Within DFT (r2SCAN), LiFe<sub>3</sub>Ni<sub>12</sub>(111) surface (Im-3m) is found to have a work function of 4.8 eV.